Calculated properties

Compound; Space group; Method; Remark; ΔH_mix relative to Li3PS4 (I-42m) and Li3PSe4 (I-42m) [meV/atom]
Li3PSeS3; Cm; PBE+D3(BJ); doubtful: it includes the strain energy of another functional's geometry; 2.110
Li3PSe3S; Cm; PBE+D3(BJ); doubtful: it includes the strain energy of another functional's geometry; 0.988
Li3PSe2S2; Fmm2, orthorhombic; r2SCAN+rVV10; doubtful: it includes the strain energy of another functional's geometry; 4.963